First-principles data

| Crystal | Space group | Case | Theory | Result |
|---|---|---|---|---|
| Ca2PdNiZn | Imm2, #44 | +1.5% biaxial strain in the (001) plane | HSE12s | N(E) within ~0.2 eV of EF 0.353 states/eV per atom; strain energy 2.540 meV per atom; mean in-plane normal stress in the tension-positive convention 1.322 GPa |
| CoNiCd2 | P4/mmm | - | r2SCAN+rVV10 | N(E) within ~0.2 eV of EF 0.431 states/eV per atom; mean carrier speed at the Fermi energy 5.218 10⁵ m/s; near-EF spin polarization -6.59 %; maximum local spin moment 1.790 μ_B |
| Ge (germanium) | P21/m, #11 | - | LDA | N(E) within ~0.2 eV of EF 0.029 states/eV per atom |
| FeB-type hafnium monoboride | - | - | r2SCAN | N(E) within ~0.2 eV of EF 0.385 states/eV per atom; G_VRH 177.1 GPa; E_VRH 413.6 GPa; Poisson's ratio (Hill) 0.168; vL (polycrystal) 6.027 km/s; isotropic aggregate VS 3.808 km/s |